Computed values

formula & space group & case & functional & result \\
\hline
Na2Li3Hg2Bi5 & I4mm, No. 107 & - & r2SCAN+rVV10 & density 8.29 g/cm³; energy above the lowest-energy combination of other phases 27 meV per atom; atomization energy per atom 2.09 eV per atom; D(EF) 0.29 per eV per atom \\
TiTaS2 & P-6m2 & - & r²SCAN & phonon-limited resistivity at 300 K along the most conductive direction (r2SCAN) 14.65 uOhm cm; r2SCAN electrical resistivity anisotropy ratio (max/min) 1.39; phonon-limited resistivity at 77 K from the Ziman formula (r2SCAN) 1.98 uOhm cm; r2SCAN phonon-limited TCR at 300 K 0.40 % per K; Drude momentum relaxation time at T = 300 K calculated with r²SCAN 12.6 fs; r2SCAN plasma frequency 4.64 eV \\
Cs2SnGe3O9 & P6_3/m, No. 176 & - & r2SCAN+rVV10 & net magnetic moment μ 0.00 μB/atom \\
Mg2PdSb & Fm-3m & - & r²SCAN & spectral width of the hyperbolic region 0.00 eV; C* 3; L* 85; a* 1; b* color value (+ yellow, − blue) 3; minimum principal-axis plasma energy ħω_p,min 6.87 eV \\
LaAgO2 & R-3m, No. 166 & - & DD-r2SCANH with spin-orbit coupling & Eg^dir − Eg (DD-r2SCANH) 0.00 eV \\
Mg3Ga & Pm-3m, No. 221 & - & isotropic Eliashberg theory in PBEsol & isotropic Eliashberg Tc 0.7 K \\
GeOsS & Pmn2_1, No. 31 & - & r²SCAN & ΔHf -0.31 eV per atom \\
GaTeCl & Pnnm & gap: HSE06, wavelength: 589, thickness: 500 & r2SCAN+rVV10 with independent particles and HSE06's gap & high-frequency dielectric constant ε∞ in the independent-particle approximation 5.88 \\